Simulation summary

1. cubic Al (Fm3̄m), migration of the Mn_{Al}–V_{Al} pair, path: the lowest for long-range travel: r²SCAN (remark: a rival form or path lies close; the same calculation in PBEsol missed its lab check) lowest eigenvalue of the saddle-point elastic dipole tensor relative to the orientation-averaged ground state (positive for lattice expansion) -0.5 eV, middle eigenvalue of ΔP = P_saddle − ⟨P_ground state⟩, with ⟨ ⟩ the average over orientations (positive for lattice expansion) 2.5 eV, largest principal value of the saddle-point elastic dipole tensor relative to the orientationally averaged ground-state dipole tensor (positive for lattice expansion) 7.3 eV
2. P63mc ZnO containing 1.2×10²¹ cm⁻³ of Sb_Zn substitutional defects (2.78% of Zn sites), neutral dopant in a 3m configuration, repeated periodically, cell clamped at the dopant-free r2SCAN lattice, SO coupling ignored: TASK on r2SCAN geometries (remark: the same calculation in HSE06 missed its lab check; another form is close in energy, and other methods may prefer it) Moss–Burstein shift from rigid-band filling of the pure host to the same electron concentration 1.281 eV, optical effective mass of the undoped host in the rigid-band approximation at the same electron concentration 0.460 m₀, bare plasma frequency ω_p of the pristine host under rigid-band n-type doping to the same carrier density 1.88 eV
3. bond scission of adsorbed AlH(CH₃)₂ that gives AlH(CH₃)* and CH₃* on the Al-terminated (110) surface of Al₃Ti: harmonic transition-state theory on rev-vdW-DF2 (remark: this method missed its lab check on barriers; no saddle was found on the path) log10 k_f(200 °C) in s⁻¹ 12.8, log10 k_f(300 °C) in s⁻¹ 12.9, log10 k_f(400 °C) in s⁻¹ 13.0, log10 of the backward rate constant in site⁻¹ s⁻¹ at 300 °C and unit coverages 12.0, log10 of the fraction of gas-phase collisions with the surface that lead to reaction at 300 °C 0.0
4. hydroxylated monoclinic ZrO2(-111), with 4.5 bridging OH per nm², carrying the product of O-H* + MoO2Cl2 → O-MoO2Cl* + HCl, reaction MoO2Cl* + H2 → MoHO2* + HCl, 1.33 nm² cell, gas at 10 Pa: transition-state theory on optB88-vdW//r2SCAN+rVV10 (remark: not checked against measurements; the precursor's own reaction is doubtful) log10 of net reaction events per site per second at 150 °C, disregarding competing reactions -16.6, log10 of net reaction events per site per second at 250 °C, disregarding competing reactions -12.9, log10 of net reaction events per site per second at 350 °C, disregarding competing reactions -10.4, log10 of net reaction events per site per second at 450 °C, disregarding competing reactions -8.6
5. tricarbonyl(2,3-dimethylbutadiene)ruthenium adsorbed on 4H-SiC(0001), with one OH on each top Si atom, 1.02 intact molecules per nm²: r2SCAN+rVV10 (remark: an idealized termination) shortest O-H···O hydrogen bond length, from surface H to acceptor O 2.28 Å
6. Si2N2O (Cmc21), vacancy of N, charge -2, spin 1/2, about C1 symmetry: HSE06 total spin-up minus spin-down population of the N atoms 0.21 electrons, total spin-up minus spin-down population of the O atoms 0.11 electrons, total spin-up minus spin-down population of the Si atoms 0.68 electrons
7. Si₄O₅N₂ (amorphous), reaction Si-N + HF → Si-F + H-N of one molecule with one Si-N bond, cleavage of one typical 1.73 Å bond between the attacked Si (bonded to 2 O, 2 N) and N (bonded to 3 Si, at 131° and 131° to the cleaved bond): PBE0-D3(BJ) on r2SCAN+rVV10 geometries (remark: a learned potential made the glass; the highest of 2 saddles; the attacked bond doesn't fully break; a higher saddle may lie on the way) calculated E_g (Γ point, TS) 5.85 eV
8. bare Mo(100) following fluorine adsorption, 30.3 × 10¹⁴ cm⁻² F added, reaction HF(g) → F(surface) + 1/2 H2(g), 0.79 nm² surface cell: rev-vdW-DF2//r2SCAN+rVV10 (remark: r2SCAN+rVV10 missed its lab check; a rebuilt layer, which a real surface needn't reach; its electronic state is in doubt; r2SCAN+rVV10's magnetism here may be an artefact) coverage-averaged reaction energy, 0 → this coverage -0.76 eV